DFT results

ferroelectric orthorhombic HfO2, pair made of Si on the Hf site and Si on the Hf site, charge 0, C1 symmetry, further mode above the host's phonon bands: the only one, largest on an O with 3 Hf and 2 O as neighbours
functional: r²SCAN
ω_harm: 830 cm-1

Si(110) slab with H atoms on the remaining surface sites, band of the bend of SiH bonded to Ge (mixed with the bend of H bonded to two Si; one mode per cell) at the reacting site after the step SiH2Cl* → SiH* + HCl(g) (at two bonded surface atoms (Ge-SiH2Cl and Ge-H)), computational cell 1.3 nm² in area
functional: r²SCAN+rVV10
remark: the product may have lower forms
harmonic vibrational wavenumber ν̃: 626 cm-1
ν̃_harm with H replaced by ²H: 449 cm-1

(101) surface of α-cristobalite SiO2 with 4.9 Q³ silanols/nm², band of the Si-O stretch of OH bonded to Si (mixed with the motion of the slab's own bonds; one mode per cell) at the reacting site after the step O-HfCl3* + N2H4 → O-HfCl2(NHNH2)* + HCl (earlier: HfCl4 binds at O-H and loses Cl as HCl), computational cell 1.6 nm² in area
functional: rev-vdW-DF2
remark: such values missed their lab check in r2SCAN+rVV10; the product may have lower forms
harmonic vibrational wavenumber ν̃: 927 cm-1

β-Si3N4(0001) surface terminated with 6.0 NH2 and 6.0 NH per nm², band of the twist of NH2 bonded to Hf and Si (mixed with the rock of NH2 bonded to Hf and Si; the lower in wavenumber of 2 such; one mode per cell) at the reacting site after the step N-HfCl3* + NH3 → N-HfCl2(NH2)* + HCl (earlier: HfCl4 binds at N-H and loses Cl as HCl), computational cell 1.5 nm² in area
functional: r²SCAN+rVV10
remark: such values missed their lab check in r2SCAN+rVV10; the product may have lower forms
harmonic vibrational wavenumber ν̃: 943 cm-1